Simulation summary

According to DFT (r2SCAN), a neutral Cu-on-Al antisite (12-fold site) in IrCu2Al4 (Cmmm) (28-atom cell, from the pure elements) has a ΔE_f of 0.88 eV.
According to DFT (r2SCAN), ordered SnTe0.75Se0.25 (Pm-3m) has a formation enthalpy of -0.27 eV atom⁻¹.
At the DFT (PBEsol) level, Ni replacing Ag (site 4 of 4) in Ag4CdGe2S7 (Cc) (1 in 8) shows an energy of substitution of 0.30 eV.
According to DFT (r2SCAN), Ag substituting for Ru in RuRh4Al5 (P4/mmm) (1 in 4) has an energy of substitution of 1.61 eV.